{"compound": "ZrCuGa", "space_group": "Pnma", "system": "(010) surface, 8.3 Å film", "method": "r2SCAN meta-GGA", "mean distance to the nearest neighbour [Å]": 2.546, "distance between the film's outermost nuclei [Å]": 6.500, "shortest distance between two atoms [Å]": 2.392}
{"compound": "VHfTaC3(1 0 0) surface", "space_group": "I4mm", "system": "4.7 Å film", "method": "r2SCAN meta-GGA", "mean distance to the nearest neighbour [Å]": 2.104, "distance between the film's outermost nuclei [Å]": 3.263, "shortest distance between two atoms [Å]": 1.965}
{"compound": "ScAuZnIn", "space_group": "F-43m", "system": "(110) surface, 7.0 Å film", "method": "r2SCAN meta-GGA", "mean distance to the nearest neighbour [Å]": 2.807, "distance between the film's outermost nuclei [Å]": 5.457, "shortest distance between two atoms [Å]": 2.782}
{"compound": "YbAuIn2", "space_group": "Cmcm", "system": "(001) surface, 15.0 Å film", "method": "DFT (PBEsol)", "mean distance to the nearest neighbour [Å]": 2.888, "distance between the film's outermost nuclei [Å]": 14.33, "shortest distance between two atoms [Å]": 2.778}
{"compound": "YNi2Al2(1 0 0) surface", "space_group": "I4/mmm", "system": "5.9 Å film", "method": "r2SCAN meta-GGA", "mean distance to the nearest neighbour [Å]": 2.472, "distance between the film's outermost nuclei [Å]": 3.945, "shortest distance between two atoms [Å]": 2.297}
{"compound": "IrCo4Pt", "space_group": "P-3m1", "system": "(10-10) surface, 6.8 Å film", "method": "DFT (PBEsol)", "mean distance to the nearest neighbour [Å]": 2.393, "distance between the film's outermost nuclei [Å]": 5.413, "shortest distance between two atoms [Å]": 2.287}
{"compound": "VO2(R)", "system": "(1 0 0) face, 6.8 Å film", "method": "r2SCAN meta-GGA", "mean distance to the nearest neighbour [Å]": 1.831, "distance between the film's outermost nuclei [Å]": 6.455, "shortest distance between two atoms [Å]": 1.773}
{"compound": "Pu2Rh2In", "space_group": "P4/mbm", "system": "(100) surface, 11.1 Å film", "method": "DFT (PBEsol)", "mean distance to the nearest neighbour [Å]": 2.740, "distance between the film's outermost nuclei [Å]": 9.740, "shortest distance between two atoms [Å]": 2.718}
{"compound": "Zr2CoGa3", "system": "(10-10) surface slab, about 9 Å thick (on the ordered crystal's own axes), with Si for the outermost Ga", "method": "DFT (PBEsol)", "mean distance to the nearest neighbour [Å]": 2.631, "height between the outermost atoms [Å]": 7.473, "distance from a replaced site to the nearest atom of the rest of the film [Å]": 2.437}
{"compound": "CaCu2Al(11-20) surface", "space_group": "R3m", "system": "4.2 Å film", "method": "r2SCAN meta-GGA", "mean distance to the nearest neighbour [Å]": 2.522, "distance between the film's outermost nuclei [Å]": 2.190, "shortest distance between two atoms [Å]": 2.381}
{"compound": "Hf3Si", "space_group": "I4/mmm", "system": "(100) surface, 4.1 Å film", "method": "r2SCAN meta-GGA", "mean distance to the nearest neighbour [Å]": 2.807, "distance between the film's outermost nuclei [Å]": 2.297, "shortest distance between two atoms [Å]": 2.716}
{"compound": "Li2CaBr4(1 1 0) surface", "space_group": "C2/m", "system": "16.2 Å film", "method": "HSE06 hybrid DFT", "mean distance to the nearest neighbour [Å]": 2.538, "distance between the film's outermost nuclei [Å]": 15.73, "shortest distance between two atoms [Å]": 2.384}
{"compound": "BaNiSb(0 0 1) surface", "space_group": "P213", "system": "10.2 Å film", "method": "r2SCAN meta-GGA", "mean distance to the nearest neighbour [Å]": 2.628, "distance between the film's outermost nuclei [Å]": 8.665, "shortest distance between two atoms [Å]": 2.390}
{"compound": "Rb2PdN2O4Cl2(1 0 0) surface", "space_group": "Cmce", "system": "7.6 Å film", "method": "HSE06 hybrid DFT", "mean distance to the nearest neighbour [Å]": 1.811, "distance between the film's outermost nuclei [Å]": 5.254, "shortest distance between two atoms [Å]": 1.223}
{"compound": "Y3AsS2(1 0 0) surface", "space_group": "Immm", "system": "5.9 Å film", "method": "r2SCAN meta-GGA", "mean distance to the nearest neighbour [Å]": 2.733, "distance between the film's outermost nuclei [Å]": 4.407, "shortest distance between two atoms [Å]": 2.641}
{"compound": "MgCd2Hg2Se5(1 0 0) surface", "space_group": "I-4m2", "system": "6.5 Å film", "method": "r2SCAN meta-GGA", "mean distance to the nearest neighbour [Å]": 2.596, "distance between the film's outermost nuclei [Å]": 4.772, "shortest distance between two atoms [Å]": 2.509}